1. KMgAsO4 (space group P21): DFT (r2SCAN) mass per unit volume 3.07 g/cm³, E_hull (compound itself excluded from the hull) 23 meV atom⁻¹, cohesive energy per atom 4.53 eV per atom
2. BaMg4Ga2 (space group Cmmm): DFT (r2SCAN) average volume per atom 24.9 Å3/atom
3. Ge3Te4 (space group R-3m): r2SCAN+D4 interlayer slip barrier per unit area 1.39 meV Å⁻²
4. ordered Cd0.2Zn0.8S (space group R3m): r2SCAN+rVV10 mass per unit volume 4.35 g/cm³, E_hull (compound itself excluded from the hull) 21 meV atom⁻¹, cohesive energy per atom 3.26 eV per atom
5. Sc3BO6 (space group Cmc21), (110) surface: r2SCAN+rVV10 surface formation energy 1.62 J m-2
6. pyroxene SrMnGe2O6: hybrid DFT (HSE06) calculated minimum vertical gap between the valence and conduction bands 3.00 eV, mass per unit volume 4.85 g/cm³, E_hull (compound itself excluded from the hull) -14 meV atom⁻¹
7. Zn2AlO2N (space group P6_3mc): the study of doping limits (r2SCAN, against HSE06's band edges) p-type doping limit relative to the valence band maximum 2.22 eV, n-type doping limit (E_CBM − E_F) 0.19 eV, lower of the n-type and p-type doping limits 0.19 eV
8. Al3BN4 (space group P1), nonmagnetic calculation: DFT (r2SCAN) mass per unit volume 3.16 g/cm³, cohesive energy per atom 5.88 eV per atom
9. LaSnO (space group P4/nmm), (101) slab, slab: large: the study of adsorption in HSE06 (starting from r2SCAN+rVV10's structures) OH adsorption energy (HSE06) -0.61 eV
10. In4Sb2S9 (space group P2_1/m): r2SCAN+rVV10 calculated electronic band gap 1.75 eV
11. CaBi4O9 (space group P2/c): DFT (r2SCAN) flatness of the crystal's equilibrium form 1.01, Wulff area ratio A_{hkl}/A_total for the dominant form 43 %, area-weighted mean surface energy from the Wulff construction 0.576 J m-2, E_f of a 5 nm nanoparticle -1.339 eV per atom
12. LaFe2Si2 (space group I4/mmm): DFT (r2SCAN) mass per unit volume 5.94 g/cm³, E_hull (compound itself excluded from the hull) 26 meV atom⁻¹, cohesive energy per atom 5.00 eV per atom, density of states at the Fermi level 0.53 per eV per atom
13. LaPd6Cu6 (space group Immm), (101) slab: DFT (r2SCAN) surface formation energy 1.57 J m-2
14. Y5Si3 (space group P63/mcm), interstitial S: DFT (r2SCAN) binding energy of a single interstitial S atom 4.30 eV, volume occupied by a single inserted S atom 9.9 Å3, difference in total cell magnetic moment (with minus without one interstitial S atom) 0.00 μ_B
15. Er2SiBr2 (space group P-3m1): r2SCAN+rVV10 (remark: 4f moments left out) net magnetization 0.00 μ_B/atom
16. IrBe (space group Pm-3m): DFT (r2SCAN) average volume per atom 10.8 Å3/atom
17. RbDyO2 (space group R-3m): DFT (r2SCAN) mass per unit volume 6.81 g/cm³, E_hull (compound itself excluded from the hull) -110 meV atom⁻¹
18. HfTi2O6 (space group C2/m): DFT (r2SCAN) (remark: without LO-TO splitting) top zone-centre optical mode 809 cm⁻¹
19. Cs5P2I2 (space group Cmce): r2SCAN+rVV10 enthalpy of formation -1.07 eV per atom
20. LiNi3AlO5 (space group C2/m): r2SCAN+U largest atomic magnetic moment 1.68 μ_B, magnetization 0.00 T, energy gain of the FM state over the most stable alternative spin configuration -65 meV per magnetic atom
21. Cu2CdGeTe3Se (space group Cm), (001) surface: HSE06, as a correction to r2SCAN+rVV10 IP (HSE06) 4.94 eV, HSE06 electron affinity of the most stable surface 4.15 eV
22. Al12Si (space group Im-3), (211) slab: DFT (r2SCAN) vacuum work function 4.21 eV
23. Zr3GeO8 (space group I-42m): DD-r2SCANH with spin-orbit coupling calculated electronic band gap 6.48 eV
24. Ga2Se5 (space group C2/m): r2SCAN+D4 enthalpy of formation -0.46 eV per atom
25. La17CrSn6O36 (space group P1): hybrid DFT (HSE06) calculated electronic band gap 3.00 eV
26. La17YSc6O36 (space group P1): hybrid DFT (HSE06) average volume per atom 16.3 Å3/atom
27. Ti5In2Sb (space group I4/mmm): DFT (r2SCAN) rigidity modulus 67 GPa, Young's modulus 168 GPa
28. Ca4YTe5 (space group I4/mmm): r2SCAN+rVV10 average volume per atom 31.1 Å3/atom
29. Ba2Zn(PO4)2 (space group P2_1/c), (100) slab: DFT (r2SCAN) VBM depth below vacuum 5.71 eV
30. SrAl2 (space group Imma): DFT (r2SCAN) mass per unit volume 3.12 g/cm³, E_hull (compound itself excluded from the hull) -9 meV atom⁻¹, cohesive energy per atom 3.29 eV per atom, density of states at the Fermi level 0.17 per eV per atom [experiment: density = 3.12 g/cm³ (orthorhombic)]
31. AgTe3 (space group Im-3m): r2SCAN+rVV10 net magnetization 0.00 μ_B/atom
32. Cs3Ca2Cl7 (space group I4/mmm): hybrid DFT (HSE06) calculated minimum vertical gap between the valence and conduction bands 6.76 eV